First-principles data

Formula, System, Theory, Remark, r_min(W–Ru) measured from the solute [Å], r_min(W–Al) measured from the solute [Å], net Bader charge of the W solute [e], Voronoi volume of the W solute [Å³]
tungsten on Ru sites in the RuAl(110) / Ti-terminated TiN(111) coincidence interface, "most favorable segregation site, 1 solute per 1.64 nm², supercell with 13:21 surface cells, rotation angle 11.3°, in-plane strains in TiN of 1.7% and -1.2%", DFT-r2SCAN, "an idealized interface, with no sites tried inside the TiN", 2.50, 2.63, -0.33, 14.3